Q: What does r2SCAN+rVV10 give for Pu3Br7Cl in P3m1?
A: The net magnetic moment is 1.45 μB/atom.